First-principles data

CaH4O2BrCl (Cm) / hybrid DFT (HSE06) (remark: doubtful: it includes the strain energy of another functional's geometry) / energy of mixing from CaH4O2Br2 and CaH4O2Cl2 in the C2/m structure 2.157 meV/atom